compound & space group & system & functional & remark & surface energy σ [J m-2] \\
\hline
(210)-oriented Ag$_{2}$CdGeS$_{4}$ surface & Pna2$_{1}$ & - & r2SCAN meta-GGA & - & 0.28 \\
ZnSnBiAs & R3m & (11-23) surface & r²SCAN+rVV10 & - & 0.50 \\
ZrZn2Ga & P4/mmm & (113) surface & r2SCAN meta-GGA & - & 1.70 \\
Hf2Mn3Ni & R-3m & (10-17) surface & r2SCAN meta-GGA & - & 2.36 \\
MgPd2Ag & I4/mmm & (100) surface & DFT (PBEsol) & - & 1.45 \\
ScRuB2 & Pnma & (201) surface & r2SCAN meta-GGA & - & 2.54 \\
(0001)-oriented AlGeO$_{2}$ surface & R-3m & - & r2SCAN meta-GGA & - & 0.64 \\
In4PbBi3 & I4/mcm & (114) surface & r²SCAN+rVV10 & - & 0.49 \\
Bi11AsF36 & C2 & (001) surface & r2SCAN meta-GGA & - & 0.33 \\
(001)-oriented O$_{3}$Rb$_{3}$Y surface & C2/m & - & r2SCAN meta-GGA & - & 0.34 \\
(001)-oriented barium metavanadate surface & C222 & - & r²SCAN+rVV10 & may be polar & 1.82 \\
HfTiAs & Pnma & (101) surface & r2SCAN meta-GGA & - & 1.88 \\